Simulation summary

PW91 predicts that Ge substituting for Al in monoclinic Ga3AlAs3Sb (Pm, no. 6) (substituted fraction x = 1/4) (remark: doubtful: it includes the strain energy of another functional's geometry) has a substitution energy E_sub of 1.17 eV.

r²SCAN gives Cu substituting for Ru (site 2 of 2) in NbRu3 (P4/mmm) (under -1.6% of biaxial strain in the (001) plane, 1 in 24) a substitution energy E_sub of 0.05 eV.

PBE+D3(BJ) predicts that Bi substituting for Pb in rhombohedral PbCdSSe (R3m, no. 160) (substituted fraction x = 1/7) (remark: doubtful: it includes the strain energy of another functional's geometry) has a substitution energy E_sub of 0.93 eV.

GGA-PBEsol gives Cu substituting for Cd in rhombohedral CdS (R3m, no. 160) (-0.75% (111) epitaxial strain, dopant fraction 1/16) a substitution energy E_sub of 1.49 eV.